Computed values

1. Cd2SnSe3S [Cm], Cm chemical order, 50% hetero-pairs: GGA-PBEsol volume 27 Å³/atom
2. Li2SnO3 [Cmc21]: MACE-MPA-0 (machine-learned potential) lowest optical phonon at the zone centre (negative if imaginary) 94.69 cm⁻¹
3. AsTe [Fm-3m]: PET-OMAD-S (machine-learned potential) formation energy 0.1 eV/atom
4. C26H10F2N4S2 [P-1], P = 1 GPa: LAK mean electron effective mass 1.25 m_e